Calculated properties

Formula, Symmetry, System, Theory, Remark, Result
CoIn4, Im-3m, -, "PBEsol+DMFT at 600 K with a fixed double counting, paramagnetic", -, PM-state E_gap (DMFT) 0.0 eV; mass enhancement m*/m from DFT+DMFT 1.33; DMFT electronic specific heat coefficient per formula unit 14.5 mJ/(mol K²); largest equal-time local moment along one axis in DMFT 1.42 μB; largest long-lived local moment along one axis in paramagnetic DMFT 0.36 μB
quaternary Heusler MnFeCoGa, F4̄3m, -, "r2SCAN+DMFT at 600 K with a fixed double counting, paramagnetic", -, PM-state E_gap (DMFT) 0.0 eV; largest equal-time local moment along one axis in DMFT 3.30 μB; largest long-lived local moment along one axis in paramagnetic DMFT 3.02 μB
L12 CoNi₃, Pm3̄m, "double counting: fixed, bands: pbesol, kelvin: 600", "PBEsol+DMFT at 600 K with a fixed double counting, paramagnetic", -, PM-state E_gap (DMFT) 0.0 eV; mass enhancement m*/m from DFT+DMFT 2.57; DMFT electronic specific heat coefficient per formula unit 91.8 mJ/(mol K²); largest long-lived local moment along one axis in paramagnetic DMFT 1.33 μB; largest equal-time local moment along one axis in DMFT 1.77 μB
Fe₃GaGe₂, P6/mmm, -, "PBEsol+DMFT at 600 K with a fixed double counting, paramagnetic", -, PM-state E_gap (DMFT) 0.0 eV; mass enhancement m*/m from DFT+DMFT 3.25; DMFT electronic specific heat coefficient per formula unit 130.0 mJ/(mol K²); largest equal-time local moment along one axis in DMFT 2.05 μB; largest long-lived local moment along one axis in paramagnetic DMFT 1.28 μB
NbRu2, P63/mmc, -, "PBEsol+DMFT at 600 K with a fixed double counting, paramagnetic", -, PM-state E_gap (DMFT) 0.0 eV; mass enhancement m*/m from DFT+DMFT 1.13; DMFT electronic specific heat coefficient per formula unit 7.6 mJ/(mol K²); instantaneous local moment (DFT+DMFT) 1.7 μB; long-time local moment from DMFT 0.11 μB
Zr₂TiC₃, P3̄m1, -, "PBEsol+DMFT at 600 K with a fixed double counting, paramagnetic", -, PM-state E_gap (DMFT) 0.0 eV; mass enhancement m*/m from DFT+DMFT 1.02; DMFT electronic specific heat coefficient per formula unit 2.2 mJ/(mol K²); instantaneous local moment (DFT+DMFT) 1.473 μB; long-time local moment from DMFT 0.03 μB
Ti₂Sn, P6₃/mmc, -, "PBEsol+DMFT at 600 K with a fixed double counting, paramagnetic", -, PM-state E_gap (DMFT) 0.0 eV; largest equal-time local moment along one axis in DMFT 1.70 μB; largest long-lived local moment along one axis in paramagnetic DMFT 0.20 μB
TaFeB₃, Cmcm, -, "r2SCAN+DMFT at 600 K with a fixed double counting, paramagnetic", -, PM-state E_gap (DMFT) 0.0 eV; instantaneous local moment (DFT+DMFT) 1.77 μB; long-time local moment from DMFT 0.52 μB
TiCuGe, Pnma, -, "r2SCAN+DMFT at 600 K with a fixed double counting, paramagnetic", -, PM-state E_gap (DMFT) 0.0 eV; mass enhancement m*/m from DFT+DMFT 1.20; DMFT electronic specific heat coefficient per formula unit 5.0 mJ/(mol K²); largest equal-time local moment along one axis in DMFT 1.62 μB; largest long-lived local moment along one axis in paramagnetic DMFT 0.20 μB
TiIrSi, Pnma, -, "r2SCAN+DMFT at 600 K with a fixed double counting, paramagnetic", -, PM-state E_gap (DMFT) 0.0 eV; mass enhancement m*/m from DFT+DMFT 1.15; DMFT electronic specific heat coefficient per formula unit 6.1 mJ/(mol K²); largest equal-time local moment along one axis in DMFT 1.58 μB; largest long-lived local moment along one axis in paramagnetic DMFT 0.16 μB
Th2Zn17-type Sm2Fe15Al2, R-3m, -, "r2SCAN+DMFT at 600 K with a fixed double counting, paramagnetic", 4f levels left out; 4f moments left out, PM-state E_gap (DMFT) 0.0 eV; largest equal-time local moment along one axis in DMFT 2.20 μB; largest long-lived local moment along one axis in paramagnetic DMFT 1.41 μB
YCoNi, Imma, -, "PBEsol+DMFT at 600 K with a fixed double counting, paramagnetic", -, PM-state E_gap (DMFT) 0.0 eV; mass enhancement m*/m from DFT+DMFT 1.64; DMFT electronic specific heat coefficient per formula unit 15.3 mJ/(mol K²); largest equal-time local moment along one axis in DMFT 1.51 μB; largest long-lived local moment along one axis in paramagnetic DMFT 0.48 μB
Fe₁₄AlGe, Cmmm, -, "PBEsol+DMFT at 600 K with a fixed double counting, paramagnetic", -, PM-state E_gap (DMFT) 0.0 eV; largest equal-time local moment along one axis in DMFT 2.54 μB; largest long-lived local moment along one axis in paramagnetic DMFT 2.19 μB
MoMnAs₂, P2₁/m, "double counting: fixed, bands: r2scan, kelvin: 600", "r2SCAN+DMFT at 600 K with a fixed double counting, paramagnetic", -, PM-state E_gap (DMFT) 0.0 eV; largest long-lived local moment along one axis in paramagnetic DMFT 3.22 μB; largest equal-time local moment along one axis in DMFT 3.46 μB
Pt₄Si, Pbcm, "double counting: fixed, bands: r2scan, kelvin: 600", "r2SCAN+DMFT at 600 K with a fixed double counting, paramagnetic", -, PM-state E_gap (DMFT) 0.0 eV; mass enhancement m*/m from DFT+DMFT 1.07; long-time local moment from DMFT 0.04 μB; instantaneous local moment (DFT+DMFT) 0.900 μB